Calculated properties

Compound & System & Functional & Remark & Broken back-bond count per simulation cell \\
\hline
Br-substituted a-HfO2, 6.7 of the initial 6.7 OH per nm² exchanged for Br & surface area of 1.20 nm² per cell & r²SCAN+rVV10 & a rebuilt layer, which a real surface needn't reach; one patch of a glass that a learned potential made & 1 \\
hydroxylated bixbyite In2O3(111) surface bearing 3.4 bridging OH/nm², after 3.4 OH/nm² were substituted by Br & surface area of 1.78 nm² per cell & r²SCAN+rVV10 & - & 0.0 \\
initially bare RuAl(110), after adsorbing 1.0 I per nm² & 1.00 nm² cell & r²SCAN+rVV10 & its electronic state is in doubt; r2SCAN+rVV10's magnetism here may be an artefact & 0.0 \\
O adsorbed on clean Cu(110), coverage 8.4 nm⁻² & surface area of 0.72 nm² per cell & r²SCAN+rVV10 & a rebuilt layer, which a real surface needn't reach & 6 \\
H-passivated Si(110) slab, one H per top Si atom, with 4.8 HCl per square nanometre adsorbed on it & surface area of 1.25 nm² per cell & r²SCAN+rVV10 & a rebuilt layer, which a real surface needn't reach & 6 \\
initially bare Mo(110), after adsorbing 4.8 Cl per nm² & 0.84 nm² cell & r²SCAN+rVV10 & - & 0.0 \\
initially bare wurtzite ZnO(10-10) after replacing 8.9 O per nm² by 2 F apiece & surface area of 1.34 nm² per cell & r²SCAN+rVV10 & - & 0.0 \\
restructured clean β-Ga2O3(010) after O-to-Cl exchange of 7.3 O nm⁻² at 2 Cl per O removed & surface area of 1.37 nm² per cell & r²SCAN+rVV10 & a rebuilt layer, which a real surface needn't reach & 4 \\
Si0.5Ge0.5(100)-(2×1), with one H on each dimer atom, after adsorbing 13.1 O per nm² & 1.23 nm² cell & r²SCAN+rVV10 & a rebuilt layer, which a real surface needn't reach; one random arrangement of the alloy & 16 \\
rearranged OH-bearing amorphous Al2O3 slab with 0.9 Br atoms per nm² in place of OH & surface area of 1.11 nm² per cell & r²SCAN+rVV10 & one patch of a glass that a learned potential made & 0.0 \\
surface-hydroxylated m-ZrO2(-111) having 4.5 bridging hydroxyls (OH) per nm² and then taking up 0.8 HF/nm² & surface area of 1.33 nm² per cell & r²SCAN+rVV10 & a rebuilt layer, which a real surface needn't reach & 1 \\
H adsorbed on clean Ir(111), coverage 23.6 nm⁻² & surface area of 0.76 nm² per cell & r²SCAN+rVV10 & - & 0.0 \\
HF-adsorbed a-InGaZnO4 (6.0 HF/nm², initially bare surface) & surface area of 1.16 nm² per cell & r²SCAN+rVV10 & a rebuilt layer, which a real surface needn't reach; one patch of a glass that a learned potential made & 6 \\
S adsorbed on clean Al(110), coverage 8.9 nm⁻² & surface area of 0.90 nm² per cell & r²SCAN+rVV10 & a rebuilt layer, which a real surface needn't reach & 16 \\
fluorinated rutile SnO2(110) with 4.7 terminal F/nm² and 4.7 bridging F/nm², plus 4.7 adsorbed HF/nm² & surface area of 1.29 nm² per cell & r²SCAN+rVV10 & a rebuilt layer, which a real surface needn't reach; sensitive to the slab's thickness & 7 \\
HCl/TiO2(110) (rutile, 5.2 molecules nm⁻² adsorbed on the clean surface) & surface area of 1.15 nm² per cell & r²SCAN+rVV10 & a rebuilt layer, which a real surface needn't reach; sensitive to the slab's thickness & 4 \\